* V5WFe4 (P4/mmm): DFT-PBEsol elastic stiffness coefficient c11 344.5 GPa, elastic stiffness coefficient c12 202.6 GPa, elastic stiffness coefficient c13 168.9 GPa, elastic stiffness coefficient c33 363.7 GPa, elastic stiffness coefficient c44 67.90 GPa, VRH Poisson's ratio 0.357